Calculated properties

[DD-PBE0 on HSE06 geometries] corundum (Al2O3), N substituting for O, charge +2, spin 1/2, about C1 symmetry, nucleus: Al with 5 O at 1.75 to 2.08 Å and 1 N at 2.06 Å, 2.06 Å from the atom with the most spin: quadrupole coupling constant C_Q(²⁷Al) = 5.66 MHz, site spin magnetisation (Voronoi-cell integration) = 0.007 electrons